Simulation summary

| Crystal | Case | Method | Remark | Smallest separation between an Ti atom of the molecule and an O atom of an inhibitor [angstrom] | Precursor Ti height relative to the top of the undisturbed layer (highest heavy atom) [angstrom] | net Bader charge on the adsorbed molecule [e] |
|---|---|---|---|---|---|---|
| NH$_2$/NH-terminated amorphous Si$_3$N$_4$ (4.3 NH$_2$/nm², 4.3 NH/nm²) | tetrakis(dimethylamido)titanium adsorbed on a full inhibitor layer of acetylacetone (enol) (bound by Hacac + NH2* → C5H7O2* + NH3; 3.4 per nm²), less one molecule per cell,, 1.16 nm² cell | r²SCAN+rVV10 | one patch of a glass that a learned potential made; the slab has a lower form | 2.27 | 2.5 | -0.01 |